First-principles data

We ran r2SCAN+rVV10 on the reaction O-H* + Hf(NMe2)4 → O-Hf(NMe2)3* + HNMe2 (Hf(NMe2)4 = tetrakis(dimethylamido)hafnium) at a full inhibitor layer of methanesulfonic acid (bound by MeSO3H + OH* → CH3SO3* + H2O; 3.4 per nm²), less one molecule per cell, on a-SiO2 (4.1 OH/nm²) (1.45 nm² surface unit cell) (remark: an unconfirmed saddle; one patch of a glass that a learned potential made; the slab has a lower form) and found that its q_Bader of the reacting O atom at the transition state is -1.59 e, its q_Bader of the reacting H atom at the transition state is 0.48 e, its q_Bader of the reacting Hf atom at the transition state is 2.48 e and its q_Bader of the reacting N atom at the transition state is -1.19 e. When the reaction O-H* + MoO2Cl2 → O-MoO2Cl* + HCl at a full inhibitor layer of butanethiol (bound by BuSH + OH* → C4H9S* + H2O; 2.7 per nm²), less one molecule per cell, on a-TiO2 (4.1 OH/nm²) (1.46 nm² surface unit cell) is calculated with r2SCAN+rVV10 (remark: one patch of a glass that a learned potential made), the q_Bader of the reacting O atom at the transition state is -1.12 e, the q_Bader of the reacting H atom at the transition state is 0.48 e, the q_Bader of the reacting Mo atom at the transition state is 2.59 e and the q_Bader of the reacting Cl atom at the transition state is -0.47 e. We ran r2SCAN+rVV10 on the reaction HfCl4 → HfCl3* + Cl* at a full inhibitor layer of iodoethane (bound by EtI → C2H5* + I*; 1.7 per nm²), less one molecule per cell, on a-HfO2 (6.7 OH/nm²) (1.19 nm² surface unit cell) (remark: one patch of a glass that a learned potential made) and found that its q_Bader of the reacting O atom at the transition state is -1.31 e and its q_Bader of the reacting Cl atom at the transition state is -0.72 e. When the reaction O-H* + SiMe3(NMe2) → O-SiMe3* + HNMe2 (SiMe3(NMe2) = (dimethylamino)trimethylsilane) on amorphous Al2O3 with 7.2 OH per nm² (1.11 nm² cell) is calculated with r2SCAN+rVV10 (remark: one patch of a glass that a learned potential made; the saddle may be that of another motion; the slab has a lower form), the q_Bader of the reacting O atom at the transition state is -1.66 e, the q_Bader of the reacting H atom at the transition state is 0.51 e, the q_Bader of the reacting Si atom at the transition state is 2.97 e and the q_Bader of the reacting N atom at the transition state is -1.35 e. When the reaction [CH3O3S]* + Mo(CO)6 → [CH3O3S]Mo(CO)5* + CO at a full inhibitor layer of methanesulfonic acid (bound by MeSO3H + NH2* → CH3SO3* + NH3; 3.4 per nm²) on NH2/NH-terminated amorphous Si3N4 (4.3 NH2/nm², 4.3 NH/nm²) (1.16 nm² surface unit cell) is calculated with r2SCAN+rVV10 (remark: one patch of a glass that a learned potential made; the slab has a lower form), the q_Bader of the reacting O atom at the transition state is -1.40 e, the q_Bader of the reacting Mo atom at the transition state is 1.45 e and the q_Bader of the reacting C atom at the transition state is 1.19 e. When the reaction C4H9S* → C4H8 + S* + H* at a full inhibitor layer of butanethiol (bound by BuSH + OH* → C4H9S* + H2O; 5.2 per nm²) on amorphous InGaZnO4 with 6.9 OH per nm² (1.16 nm² cell) is calculated with r2SCAN+rVV10 (remark: one patch of a glass that a learned potential made; other bonds change too; the slab has a lower form), the q_Bader of the reacting O atom at the transition state is -1.26 e, the q_Bader of the reacting S atom at the transition state is -0.78 e and the q_Bader of the reacting H atom at the transition state is 0.46 e. When the reaction C6H9* + H2O → hexyne + OH* at a full inhibitor layer of 3-hexyne (bound by hexyne → C6H9* + ½ H2; 2.8 per nm²) on clean (100) surface of TiN (1.78 nm² surface unit cell) is calculated with r2SCAN+rVV10, the q_Bader of the reacting O atom at the transition state is -1.21 e and the q_Bader of the reacting H atom at the transition state is 0.52 e. We ran r2SCAN+rVV10 on the reaction O-[C4H12NSi]* + HfCl4 → O-HfCl3* + [C4H12NSi]Cl at a full inhibitor layer of bis(dimethylamino)dimethylsilane (bound by SiMe2(NMe2)2 + H* → SiC4H12N* + C2H7N; 3.1 per nm²) on a-Ta2O5 (4.7 OH/nm²) (1.27 nm² surface unit cell) (remark: one patch of a glass that a learned potential made; the slab has a lower form) and found that its q_Bader of the reacting O atom at the transition state is -1.41 e, its q_Bader of the reacting Si atom at the transition state is 2.99 e, its q_Bader of the reacting Hf atom at the transition state is 2.51 e and its q_Bader of the reacting Cl atom at the transition state is -0.74 e.